First-principles data

We ran PBEsol on LaSiNbO6 [P-31c] (remark: without LO-TO splitting) and found that its highest phonon wavenumber at q = 0 (without LO–TO splitting) is 780 cm^-1.
When GaB2P2Sb [No. 156] is calculated with PBEsol (remark: without LO-TO splitting), the highest phonon wavenumber at q = 0 (without LO–TO splitting) is 718 cm^-1.